C replacing O, plus added H, near the interface of an amorphous Al2O3 layer on amorphous InGaZnO4, at a depth of 6.9 Å in amorphous InGaZnO4 from interface 1 by DFT-HSE06 (remark: one site in one model; includes a wider rearrangement of the stack; an unsure charge correction; its depth differs with its charge; not checked against measurements) -> Eb(H) at constant q = +4 (vs. free H atom, Eb > 0 means bound) 0.45 eV
H-decorated O vacancy close to the interface of HfO2 on Si(001), interface 1 (upper Si(001) against HfO2) + 6.5 Å into a-HfO2 by HISS (remark: one site in one model; a lower structure may be missing; the passivant doesn't stay bonded at the defect; an unsure charge correction; its depth differs with its charge; not checked against measurements) -> dissociation energy to release a free H atom with the Fermi level at the VBM of Si (positive if bound) 2.83 eV